## Cu5Mg [R32], B interstitial
DFT-r2SCAN results
remark: sensitive to the k-mesh
binding energy of an extra boron atom to the host lattice: -1.07 eV